low-cristobalite SiO$_2$(101) carrying 4.9 single silanol (≡Si–OH) sites per nm², etch step (*O)3SnF + HF(g) + H2O(g) → (*O)2SnF2···*OH + H2O(g) (HF adding across the Sn-O back bond, with H2O as the proton's relay; Sn in place of the reacting Si atom), 1.63 nm² surface cell
functional: r2SCAN+rVV10
Sn–F distance of the newly created bond at the product geometry: 1.93 Å
O–H distance of the newly created bond at the product geometry: 0.97 Å

(0001) face of beta-Si$_3$N$_4$ carrying 6.0 NH$_2$ and 6.0 NH groups per square nanometer, etch step (*N)2SnF2 + HF(g) → (*N)SnF3···*NH (HF adding across the Sn-N back bond; once the site has reacted with 1 HF; Sn in place of the reacting Si atom; the site also has a dative bond to *NH2), 1.50 nm² surface cell
functional: r2SCAN+rVV10
Sn–F distance of the newly created bond at the product geometry: 2.04 Å
N–H distance of the newly created bond at the product geometry: 1.03 Å